CrIr2O7 (space group P21/c)
functional: r2SCAN+rVV10
remark: the magnetic order is undecided
largest atomic moment: 1.97 μB
magnetisation: 0.20 T
size of the spin polarisation at Fermi level: 14 %
lead of parallel spins over the best other order: 2 meV per magnetic atom

GaGeO3 (space group P-31m), no spin
functional: DFT (r2SCAN)
formation energy: -1.82 eV/atom